DFT results

At the DFT (r2SCAN) level, a C dangling bond (backed by three Si, a C adatom on the hollow site) near the interface of SiO2 on the polar faces of 4H-SiC (model 4) (0.4 Å into the amorphous SiO2 from interface 1, the Si face (0001) of 4H-SiC against SiO2) (remark: one site in one model; one charge is only metastable; the same calculation in HSE06 missed its lab check) shows a +1/0 trap level above the valence band edge of 4H-SiC of -0.18 eV.